At the HISS level, a Si dangling bond bonded to two Si atoms and one Ge atom near the interface of a HfO₂/SiO₂ gate stack on strained Si₀.₇₅Ge₀.₂₅(001), Si₀.₇₅Ge₀.₂₅ at the in-plane lattice constant of Si (0.4 Å into the Si0.75Ge0.25 from interface 1, the upper (001) face of Si0.75Ge0.25 against SiO2, total charge -1, reaction: Si-H + H in a bond of the channel → bare Si + H2) (remark: one path at one site in one model; the bonds that change differ from those named; the same calculation in HSE06 missed its lab check) shows an energy of the initial state relative to the neutral dangling bond alone, H2 in the gas and an electron at the conduction edge of Si0.75Ge0.25 of -0.41 eV, an energy of the transition state relative to the neutral dangling bond alone, H2 in the gas and an electron at the conduction edge of Si0.75Ge0.25 of 0.86 eV and an energy of the final state relative to the neutral dangling bond alone, H2 in the gas and an electron at the conduction edge of Si0.75Ge0.25 of -0.58 eV.